Simulation summary

| compound | symmetry | case | functional | theoretical E$_{gap}$ [eV] | experiment |
|---|---|---|---|---|---|
| tetragonal Al$_2$LuYO$_6$ | I-42m, No. 121 | at 15 GPa | PBE0@PBE | 6.4 | - |
| CsLaP2O7 | P4/mmm | - | DFT (PBE) | 0.0 | - |
| pyrochlore cadmium pyrotantalate | - | -3% biaxial strain in the (001) plane | HSE06@PBE | 3.6 | unstrained Cd2Ta2O7 (Fd-3m): band gap 3.35 eV |
| hexagonal MoNbS$_4$ | P-6m2, No. 187 | at 0.5 GPa | GFN1-xTB (tight binding) | 0.0 | - |